Calculated properties

r2SCAN ΔSCF on r2SCAN+rVV10 geometries run on silanol-terminated SiO2 (α-cristobalite, (101) face) with 4.9 single ≡Si–OH sites per nm², surface O atom (bonded to H and Si, and to Hf of the adsorbate; donating an H bond to O; level with the adsorbate-free surface's top heavy atom) beside the adsorbed product of the step O-H* + HfCl4 → O-HfCl3* + HCl, coverage 0.61 × 10¹⁴ cm⁻² (remark: its lab check passed, but had no case like this; the product may have lower forms) finished: O 1s XPS binding energy referred to the vacuum level of the surface before adsorption and calibrated to a single measured peak = 539.32 eV, E_B(O 1s) − E_B(substrate O 1s) = 1.35 eV, O 1s CLS in the initial-state approximation, relative to the substrate peak = 1.25 eV, core-hole screening contribution to the O 1s BE shift relative to the substrate signal = 0.10 eV